DFT results

Compound & Theory & Length of the breaking Ru-H bond in the transition state [angstrom] & Rigid-slab imaginary frequency at the first-order saddle point, given as a positive number [1/cm] & q$_{ads}$(TS), net Bader charge [e] & E$_{ZPE}$(TS) − E$_{ZPE}$(IS) [eV] \\
\hline
RuH(a) → Ru(a) + H(a) dissociation step on the Ru(0001) facet & rev-vdW-DF2 & 1.91 & 307 & -0.18 & -0.05 \\